crystal  space group  system  method  remark  result
Nb<sub>3</sub>WS<sub>8</sub> (niobium tungsten sulfide)  Cm  Sc<sub>Nb</sub> defect (site 3 of 3), 1 out of 12  rVV10  -  lattice constant a 5.793 Å; lattice constant b 3.344 Å; lattice constant c 24.49 Å; mean distance from the doped site to its 6 nearest neighbours 2.550 Å; change in volume per atom 0.885 %
Hf<sub>4</sub>InTe<sub>8</sub> (hafnium indium telluride)  R-3m  -  r2SCAN  -  lattice constant a 8.019 Å; lattice constant c 24.34 Å
ZrPdIn2  P4/mmm  -  r2SCAN  -  lattice constant a 3.219 Å; lattice constant c 7.584 Å; density 9.027 g/cm³; mean distance to the nearest neighbour 2.894 Å; shortest distance between two atoms 2.820 Å
In<sub>2</sub>GaAlN<sub>4</sub> (indium gallium aluminum nitride)  I-4  Cd<sub>In</sub> defect (site 1 of 2), 12.5% Cd doping  r2SCAN  -  lattice constant a 4.745 Å; lattice constant c 9.307 Å; mean distance from the doped site to its 4 nearest neighbours 2.244 Å; change in volume per atom 0.370 %
Hf<sub>2</sub>MnCo<sub>3</sub> intermetallic  P6<sub>3</sub>/mmc  Nb<sub>Hf</sub> defect, 1 out of 12  r2SCAN  not the ground state  lattice constant a 4.976 Å; lattice constant c 7.830 Å; mean distance from the doped site to its 16 nearest neighbours 2.897 Å; change in volume per atom -0.388 %
Sr<sub>2</sub>PtZn intermetallic  P2<sub>1</sub>/m  -  r2SCAN  -  lattice constant a 6.162 Å; lattice constant b 4.448 Å; lattice constant c 8.813 Å; density 6.327 g/cm³; mean distance to the nearest neighbour 2.867 Å; β of the conventional cell 108.8 °
MAX-phase Ta<sub>2</sub>GaC  -  S<sub>C</sub> defect, 1 out of 8  r2SCAN  -  lattice constant a 3.144 Å; lattice constant c 13.55 Å; mean distance from the doped site to its 6 nearest neighbours 2.333 Å; change in volume per atom 2.329 %
Ti<sub>2</sub>Pd<sub>3</sub> intermetallic  C2/m  Mg<sub>Pd</sub> defect (next to 7 Pd and 5 Ti), 1 out of 18  PBEsol  -  lattice constant a 4.713 Å; lattice constant b 14.14 Å; lattice constant c 4.552 Å; mean distance from the doped site to its 12 nearest neighbours 2.801 Å; change in volume per atom 0.651 %
Ag<sub>5</sub>Se<sub>4</sub> (silver selenide)  I4/m  -  PBEsol  -  lattice constant a 10.04 Å; lattice constant c 4.313 Å; density 6.537 g/cm³; mean distance to the nearest neighbour 2.519 Å; shortest distance between two atoms 2.500 Å
PtCo7Si3Ge  Pm  -  r2SCAN  -  lattice constant a 5.037 Å; lattice constant b 3.764 Å; lattice constant c 7.108 Å
CsRbHgSn intermetallic  Amm2  -  r2SCAN  -  lattice constant a 7.128 Å; lattice constant b 11.76 Å; lattice constant c 8.489 Å
Zr<sub>2</sub>Pd<sub>2</sub>Ag<sub>2</sub>InAl  P-4m2  -  r2SCAN  -  lattice constant a 4.620 Å; lattice constant c 6.688 Å
Nb<sub>3</sub>Ir intermetallic  Pm-3n  Sn<sub>Ir</sub> defect, 1 out of 8  r2SCAN  -  lattice constant a 5.167 Å; mean distance from the doped site to its 12 nearest neighbours 2.930 Å; change in volume per atom 1.011 %
Cd2Hg3Zn3Te8  P-4  -  r2SCAN  -  lattice constant a 6.433 Å; lattice constant c 12.64 Å
Hf<sub>2</sub>SnGeO<sub>8</sub>  Pmmm  -  HSE06  -  lattice constant a 3.128 Å; lattice constant b 6.627 Å; lattice constant c 6.748 Å
ZrVTe4  -  As substituting for Te (next to 1 V and 2 Zr) in a sheet, 1 in 24  PBEsol  doubtful  lattice constant a 3.695 Å; lattice constant b 6.364 Å; height between the outermost atoms 3.725 Å; mean distance from the doped site to its 3 nearest neighbours 2.555 Å; change in area per atom -0.979 %